Computed values

SnO2 [P6_222] | SevenNet-0+D3(BJ) (machine-learned potential) | formation enthalpy: -1.3 eV per atom; vs lab value: SnO2 (rutile, P42/mnm): formation enthalpy = -138.8 kcal/mol
HfTiCN [Pm], +1.6% axial strain along [001] at fixed cross-section | PBEsol | calculated energy band gap: 0.0 eV